Calculated properties

formula, case, functional, remark, "infrared intensity (per cell, summed over both in-plane directions) [km/mol]"
α-cristobalite SiO₂(101) slab bearing 4.9 single silanols (≡Si-OH) per square nanometer of surface, "band of the O-H stretch of weakly hydrogen-bonded OH bonded to Si (the higher in wavenumber of 2 such; 2 modes per cell) at the reacting site before the step O-SiMe3* + Al2Me6 → O-Al2Me5* + SiMe4 (earlier: SiMe3(NMe2) binds at O-H and loses NMe2 as HNMe2), in-plane cell area of 1.6 nm²", PBEsol, "not checked against measurements; rough, from few k-points", 910